Calculations on a neutral vacant aluminum site (Va_Al) in ordered In0.5Al0.5BN2 in Pmm2 (supercell size: 32 atoms, reference: pure elements) with r2SCAN+D3(BJ) (remark: doubtful: it includes the strain energy of another functional's geometry) yield a formation energy of 5.85 eV.